a-InGaZnO<sub>4</sub>, Zn atom (bonded to 5 O; 3.90 Å from the defect) at interstitial H (charge -1; as H on metal; nearest metals In at 1.8 Å, Zn at 2.0 Å, Ga at 2.9 Å, Ga at 3.0 Å and Ga at 3.2 Å) by DFT (r2SCAN) (remark: such values missed their lab check; a learned potential made the glass; usually not the lowest form at this charge; includes a lasting rearrangement of the glass) -> nuclear quadrupole coupling constant C_Q of ⁶⁷Zn -10.3 MHz, η<sub>Q</sub> 0.78